1. ZrRh2Zn in Fm-3m: AM05 density of states N(E) averaged over approximately EF ± 0.2 eV 0.227 states/eV per atom, mean Fermi velocity ⟨vF⟩ 4.736 10⁵ m/s
2. Co2HfSi2 in I4/mmm, tetragonal, +1.5% biaxial strain in the (100) plane, other dimensions held: r2SCAN meta-GGA density of states N(E) averaged over approximately EF ± 0.2 eV 0.440 states/eV per atom, strain energy per atom 8.584 meV atom⁻¹, average of the two in-plane principal stresses (tension taken as positive) 6.780 GPa